formula & space group & system & theory & nearest-neighbour Si–S distance, charge state +4 [Å] & off-centre displacement of the Si atom at charge +4 [Å] & nearest-neighbour Si–S distance, charge state +2 [Å] & off-centre displacement of the Si atom at charge +2 [Å] & nearest-neighbour Si–Zn distance, charge state +1 [Å] & off-centre displacement of the Si atom at charge +1 [Å] \\
\hline
cubic Zn₄SeS₃ & No. 215 & Si_S center, ordered phase of the alloy & DD-RSH-CAM & 2.26 & 2.01 & 2.24 & 1.34 & 2.49 & 0.13 \\